{"compound": "InGaZnO4 (amorphous, low density, 4.75 g/cm³)", "system": "Zn atom (bonded to 4 O; 2.69 Å from the defect) at an O vacancy holding one H (charge -1; as H on metal; the missing O was bonded to 2 In and 1 Ga; nearest metals Ga at 1.8 Å, In at 2.2 Å, Zn at 2.7 Å, Ga at 3.0 Å and In at 3.2 Å)", "method": "HSE06 on r2SCAN geometries", "remark": "such values missed their lab check; a learned potential made the glass; it may ionize in a larger cell; metals trap two of the electrons, and in HSE06 such forms are almost never as stable as charge +1", "⁶⁷Zn C_Q [MHz]": -18.5}